When the reaction GeH3* → GeH2* + H* (decomposition of an adsorbed fragment; the group's H moves to a surface Si atom that is bonded to its site, and its Ge atom bonds to a surface Si atom that is bonded to its site) at neighbouring atoms of two dimers in one row (Si-GeH3 and Si-H) on otherwise uncovered silicon (001) surface with 2×1 periodicity (2.36 nm² surface cell) is calculated with RPBE//r2SCAN+rVV10 (remark: r2SCAN+rVV10 missed its lab check on barriers; a state with two lone dangling bonds may have a lower, spin-polarized form; the path was followed in a higher electronic state), the activation energy Ea is 0.40 eV and the barrier for the reverse reaction is 0.48 eV.